Calculated properties

- W10AgAu intermetallic [C2/m]: DFT-LDA (remark: doubtful: it includes the strain energy of another functional's geometry) formation energy from the elements 0.33 eV/atom
- In2GaPSb2 [I-4m2]: r2SCAN meta-GGA formation energy from the elements -0.25 eV/atom
- KMgAuSe2 (potassium magnesium gold selenide) [P2/c]: MS1 formation energy from the elements -1.01 eV/atom
- ScHfTi2P2 (scandium hafnium titanium phosphide) [I4mm]: PET-MAD-S 1.6 (machine-learned potential) formation energy from the elements -1.21 eV/atom
- CaCu2O3 [Pmmn]: DFT (PBEsol) formation energy from the elements -1.41 eV/atom
- KHBr2 [C2/c]: r2SCAN meta-GGA formation energy from the elements -1.20 eV/atom
- CuAu-ordered CuInSe2: DFT (PBEsol) formation energy from the elements -0.41 eV/atom; vs lab value: CuInSe2 (I-42d): formation enthalpy -200 kJ/mol, or -0.52 eV/atom
- Ti2NiPd2 intermetallic [Cm]: r2SCAN meta-GGA (remark: doubtful: it relaxed to a cell whose proportions differ from the given one's by over 8%) formation energy from the elements -0.49 eV/atom
- Y2AlGaO6 (yttrium aluminum gallium oxide) [P21/c]: WC (remark: doubtful: it includes the strain energy of another functional's geometry) formation energy from the elements -3.12 eV/atom
- Ba3STe2 [I4/mmm]: SCAN (remark: doubtful: it includes the strain energy of another functional's geometry) formation energy from the elements -2.11 eV/atom
- CuIn2AsSe2 [I-4m2]: vdW-DF2 formation energy from the elements -0.37 eV/atom
- Sc2InAlC (scandium indium aluminum carbide) [P4/mmm]: MS2 (remark: doubtful: it includes the strain energy of another functional's geometry) formation energy from the elements -0.55 eV/atom
- HfAlC2 (hafnium aluminum carbide) [P4/mmm]: SevenNet-0 (machine-learned potential) formation energy from the elements -0.14 eV/atom
- Mg2CuSn intermetallic [P4/mmm]: r²SCAN+SOC formation energy from the elements -0.05 eV/atom
- CsRbThSnS4 [P2/m]: mBEEF formation energy from the elements -1.49 eV/atom
- Pt4Pd [R-3m]: HSE06 hybrid DFT formation energy from the elements -0.02 eV/atom